- amorphous In-Ga-O with In:Ga = 1:1, Ga atom (bonded to 4 O at 1.83 to 1.92 Å) (the higher in coupling of 2 such), pristine, quenched model 7: r²SCAN with semicore states (remark: such values missed their lab check; a learned potential made the glass; the sign means little, as η is near 1) NQCC C_Q for Ga-71 18.1 MHz
- freestanding (112)-oriented tetragonal Hf<sub>0.5</sub>Zr<sub>0.5</sub>O<sub>2</sub> (P42/nmc) thin film with a thickness of 8 cation layers, indices based on a 3.6 × 3.6 × 5.2 Å unit cell, alternating Hf/Zr layers, 3 extra O (peroxo) per 37 Å² on each side: r²SCAN+rVV10 (remark: not checked against measurements) (d_3,4 − d<sub>bulk</sub>)/d<sub>bulk</sub> for cation planes numbered from the face with higher E<sub>vac</sub> 7.1 %, (d_4,5 − d<sub>bulk</sub>)/d<sub>bulk</sub> for cation planes numbered from the face with higher E<sub>vac</sub> -5.3 %, (d_5,6 − d<sub>bulk</sub>)/d<sub>bulk</sub> for cation planes numbered from the face with higher E<sub>vac</sub> 6.7 %, (d_6,7 − d<sub>bulk</sub>)/d<sub>bulk</sub> for cation planes numbered from the face with higher E<sub>vac</sub> -0.7 %
- outward oxygen transport at the (10-10)-oriented ruthenium surface, surface coverage of 14.4 O atoms per nm², 10 per supercell, most weakly adsorbed atom going from its most favorable site no deeper than 2.15 Å to its most favorable surface site, the rest left on the surface: rev-vdW-DF2 + harmonic transition-state theory (remark: not checked against measurements) decadic logarithm of the 200 °C rate coefficient in s⁻¹ 4.2, decadic logarithm of the 300 °C rate coefficient in s⁻¹ 5.8, decadic logarithm of the 400 °C rate coefficient in s⁻¹ 6.9
- HF<sub>2</sub>⁻-mediated Ti–O bond cleavage in the Ti(OSiH<sub>3</sub>)<sub>2</sub>(OH)-OSiH<sub>3</sub> cluster model of titanium silicate in aqueous solution, with 3 extra explicit water molecules and 1 M etchant, route where the new group first attaches to the metal: r²SCAN-D4/SMD//B3LYP-D4 (remark: this method missed its lab check; includes the metal's uptake of water; the metal may hold too few waters; forms with a further bridge, which can be much lower, were left out) free energy of the pre-reaction complex with respect to the isolated reactants at 25 °C 2.6 kJ mol⁻¹, G(TS1) − G(separated reactants) for Ti–F bond formation with H transfer at 25 °C 13.2 kJ mol⁻¹, ΔG of the first intermediate (bond unbroken, new non-aqua ligand on the metal) vs. separated reactants at 25 °C -29.9 kJ mol⁻¹, Gibbs free energy of TS2 (Ti–F bond formation) relative to the separated reactants at 25 °C 1.4 kJ mol⁻¹, Gibbs energy of the 2nd intermediate with respect to the infinitely separated reactants at 25 °C (bond retained, new group other than water coordinated to the metal) -52.4 kJ mol⁻¹, free energy of the third activated complex (H transfer) relative to the sum of the individual reactant free energies at 25 °C -20.9 kJ mol⁻¹